Calculated properties

The Ni_Pd defect in Sc4Pd2AuIn (R-3m) (1 out of 8) was studied in DFT-PBEsol, where its ΔE_sub equals 0.97 eV.
Within DFT (r2SCAN), the Se_S defect (site 4 of 4) in Sc5S7 (C2/m) (1 out of 21) is found to have a ΔE_sub of 0.57 eV.